| Formula | Symmetry | Theory | Colour CIELAB (L*) | Colour CIELAB (a*) | Colour CIELAB (b*) | Colour CIELAB (C*) |
|---|---|---|---|---|---|---|
| LaRuPtGa2 | P4/nmm | DFT (r2SCAN) | 80 | -3 | 8 | 9 |
| Sc11Cu4Al9 | Cmmm | DFT (r2SCAN) | 80 | 0.00 | 1 | 1 |
| MgTiPd4Zn2 | P4/mmm | DFT (r2SCAN) | 80 | -5 | 7 | 8 |
| TbRh3B2 | P6/mmm | DFT (r2SCAN) | 78 | 2 | 6 | 7 |
| Sc2RhPt5 | Pbam | DFT (r2SCAN) | 80 | -3 | -3 | 5 |
| Ba2Au3In4Bi | P-4m2 | DFT (r2SCAN) | 80 | 1 | 2 | 2 |
| AgInS2 | Pmn21 | r2SCAN+rVV10 | 56 | -1 | 4 | 4 |
| Ti4NbCo3 | Pmmm | DFT (r2SCAN) | 80 | 1 | 1 | 1 |